YScGaN3 (yttrium scandium gallium nitride) (space group P3m1, #156), (0001) in-plane biaxial strain of -0.75% by GGA-PBE -> out-of-plane strain ε⊥ for the (0001) orientation 0.365 %